{"formula": "gaseous Mo(CO)(CNMe)", "case": "name: carbonyl(methyl isocyanide)molybdenum", "xc": "binary-encounter-Bethe (BEB) theory on Hartree-Fock orbitals with an ωB97M-V threshold", "remark": "not checked against measurements; Hartree-Fock's electronic state may differ from DFT's; a ground state's spin is unsure", "electron collisional ionisation rate coefficient in a Maxwellian plasma with kT_e = 2 eV [m³/s]": 1.5e-15, "electron collisional ionisation rate coefficient in a Maxwellian plasma with kT_e = 3 eV [m³/s]": 7.1e-15, "electron collisional ionisation rate coefficient in a Maxwellian plasma with kT_e = 5 eV [m³/s]": 3.1e-14, "electron collisional ionisation rate coefficient in a Maxwellian plasma with kT_e = 10 eV [m³/s]": 1.3e-13}
{"formula": "gaseous SiH3(vinyl)", "case": "name: vinylsilane", "xc": "binary-encounter-Bethe (BEB) theory on Hartree-Fock orbitals with an ωB97M-V threshold", "remark": "not checked against measurements", "electron collisional ionisation rate coefficient in a Maxwellian plasma with kT_e = 2 eV [m³/s]": 1.8e-16, "electron collisional ionisation rate coefficient in a Maxwellian plasma with kT_e = 3 eV [m³/s]": 1.7e-15, "electron collisional ionisation rate coefficient in a Maxwellian plasma with kT_e = 5 eV [m³/s]": 1.2e-14, "electron collisional ionisation rate coefficient in a Maxwellian plasma with kT_e = 10 eV [m³/s]": 6.3e-14}
{"formula": "gaseous AlH2Et", "case": "name: ethyldihydridoaluminium", "xc": "binary-encounter-Bethe (BEB) theory on Hartree-Fock orbitals with an ωB97M-V threshold", "remark": "not checked against measurements", "electron collisional ionisation rate coefficient in a Maxwellian plasma with kT_e = 2 eV [m³/s]": 2.5e-16, "electron collisional ionisation rate coefficient in a Maxwellian plasma with kT_e = 3 eV [m³/s]": 2.1e-15, "electron collisional ionisation rate coefficient in a Maxwellian plasma with kT_e = 5 eV [m³/s]": 1.4e-14, "electron collisional ionisation rate coefficient in a Maxwellian plasma with kT_e = 10 eV [m³/s]": 7.2e-14}
{"formula": "gaseous MoCl4(OiPr)", "case": "name: tetrachloro(isopropoxo)molybdenum", "xc": "binary-encounter-Bethe (BEB) theory on Hartree-Fock orbitals with an ωB97M-V threshold", "remark": "not checked against measurements; its ionization threshold is unsure; Hartree-Fock's electronic state may differ from DFT's", "electron collisional ionisation rate coefficient in a Maxwellian plasma with kT_e = 2 eV [m³/s]": 3.7e-16, "electron collisional ionisation rate coefficient in a Maxwellian plasma with kT_e = 3 eV [m³/s]": 3.6e-15, "electron collisional ionisation rate coefficient in a Maxwellian plasma with kT_e = 5 eV [m³/s]": 2.7e-14, "electron collisional ionisation rate coefficient in a Maxwellian plasma with kT_e = 10 eV [m³/s]": 1.5e-13}
{"formula": "gaseous AuMe(N2)", "case": "name: (dinitrogen)(methyl)gold", "xc": "binary-encounter-Bethe (BEB) theory on Hartree-Fock orbitals with an ωB97M-V threshold", "remark": "not checked against measurements; Hartree-Fock's electronic state may differ from DFT's", "electron collisional ionisation rate coefficient in a Maxwellian plasma with kT_e = 2 eV [m³/s]": 3e-16, "electron collisional ionisation rate coefficient in a Maxwellian plasma with kT_e = 3 eV [m³/s]": 2.3e-15, "electron collisional ionisation rate coefficient in a Maxwellian plasma with kT_e = 5 eV [m³/s]": 1.5e-14, "electron collisional ionisation rate coefficient in a Maxwellian plasma with kT_e = 10 eV [m³/s]": 7.7e-14}
{"formula": "gaseous RuMe", "case": "name: methylruthenium", "xc": "binary-encounter-Bethe (BEB) theory on Hartree-Fock orbitals with an ωB97M-V threshold", "remark": "not checked against measurements; Hartree-Fock's electronic state may differ from DFT's", "electron collisional ionisation rate coefficient in a Maxwellian plasma with kT_e = 2 eV [m³/s]": 6.7e-16, "electron collisional ionisation rate coefficient in a Maxwellian plasma with kT_e = 3 eV [m³/s]": 3.9e-15, "electron collisional ionisation rate coefficient in a Maxwellian plasma with kT_e = 5 eV [m³/s]": 1.9e-14, "electron collisional ionisation rate coefficient in a Maxwellian plasma with kT_e = 10 eV [m³/s]": 8.1e-14}
{"formula": "gaseous SiBr(OMe)3", "case": "name: bromotrimethoxysilane", "xc": "binary-encounter-Bethe (BEB) theory on Hartree-Fock orbitals with an ωB97M-V threshold", "remark": "not checked against measurements", "electron collisional ionisation rate coefficient in a Maxwellian plasma with kT_e = 2 eV [m³/s]": 3e-16, "electron collisional ionisation rate coefficient in a Maxwellian plasma with kT_e = 3 eV [m³/s]": 2.8e-15, "electron collisional ionisation rate coefficient in a Maxwellian plasma with kT_e = 5 eV [m³/s]": 2e-14, "electron collisional ionisation rate coefficient in a Maxwellian plasma with kT_e = 10 eV [m³/s]": 1.1e-13}
{"formula": "gaseous InH2Br", "case": "name: bromodihydridoindium", "xc": "binary-encounter-Bethe (BEB) theory on Hartree-Fock orbitals with an ωB97M-V threshold", "remark": "not checked against measurements", "electron collisional ionisation rate coefficient in a Maxwellian plasma with kT_e = 2 eV [m³/s]": 3e-16, "electron collisional ionisation rate coefficient in a Maxwellian plasma with kT_e = 3 eV [m³/s]": 2.5e-15, "electron collisional ionisation rate coefficient in a Maxwellian plasma with kT_e = 5 eV [m³/s]": 1.5e-14, "electron collisional ionisation rate coefficient in a Maxwellian plasma with kT_e = 10 eV [m³/s]": 7.2e-14}
{"formula": "gaseous IrCp(CO)(PF3)", "case": "name: carbonyl(cyclopentadienyl)(trifluorophosphine)iridium", "xc": "binary-encounter-Bethe (BEB) theory on Hartree-Fock orbitals with an ωB97M-V threshold", "remark": "not checked against measurements; Hartree-Fock's electronic state may differ from DFT's", "electron collisional ionisation rate coefficient in a Maxwellian plasma with kT_e = 2 eV [m³/s]": 7.5e-16, "electron collisional ionisation rate coefficient in a Maxwellian plasma with kT_e = 3 eV [m³/s]": 4.8e-15, "electron collisional ionisation rate coefficient in a Maxwellian plasma with kT_e = 5 eV [m³/s]": 2.8e-14, "electron collisional ionisation rate coefficient in a Maxwellian plasma with kT_e = 10 eV [m³/s]": 1.4e-13}
{"formula": "gaseous ZrF3(NH2)", "case": "name: amidotrifluorozirconium", "xc": "binary-encounter-Bethe (BEB) theory on Hartree-Fock orbitals with an ωB97M-V threshold", "remark": "not checked against measurements; Hartree-Fock's electronic state may differ from DFT's", "electron collisional ionisation rate coefficient in a Maxwellian plasma with kT_e = 2 eV [m³/s]": 7.9e-17, "electron collisional ionisation rate coefficient in a Maxwellian plasma with kT_e = 3 eV [m³/s]": 7.5e-16, "electron collisional ionisation rate coefficient in a Maxwellian plasma with kT_e = 5 eV [m³/s]": 6e-15, "electron collisional ionisation rate coefficient in a Maxwellian plasma with kT_e = 10 eV [m³/s]": 4e-14}
{"formula": "gaseous NbMe2", "case": "name: dimethylniobium", "xc": "binary-encounter-Bethe (BEB) theory on Hartree-Fock orbitals with an ωB97M-V threshold", "remark": "not checked against measurements; Hartree-Fock's electronic state may differ from DFT's", "electron collisional ionisation rate coefficient in a Maxwellian plasma with kT_e = 2 eV [m³/s]": 1e-15, "electron collisional ionisation rate coefficient in a Maxwellian plasma with kT_e = 3 eV [m³/s]": 5.4e-15, "electron collisional ionisation rate coefficient in a Maxwellian plasma with kT_e = 5 eV [m³/s]": 2.6e-14, "electron collisional ionisation rate coefficient in a Maxwellian plasma with kT_e = 10 eV [m³/s]": 1.1e-13}
{"formula": "gaseous V(SiH3)Cl3", "case": "name: trichloro(silyl)vanadium", "xc": "binary-encounter-Bethe (BEB) theory on Hartree-Fock orbitals with an ωB97M-V threshold", "remark": "not checked against measurements; Hartree-Fock's electronic state may differ from DFT's", "electron collisional ionisation rate coefficient in a Maxwellian plasma with kT_e = 2 eV [m³/s]": 2.8e-16, "electron collisional ionisation rate coefficient in a Maxwellian plasma with kT_e = 3 eV [m³/s]": 2.6e-15, "electron collisional ionisation rate coefficient in a Maxwellian plasma with kT_e = 5 eV [m³/s]": 1.9e-14, "electron collisional ionisation rate coefficient in a Maxwellian plasma with kT_e = 10 eV [m³/s]": 1.1e-13}